With DFT (r2SCAN), we obtain for AuPd5Ti6 in Immm a states at the Fermi level of 0.78 per eV per atom.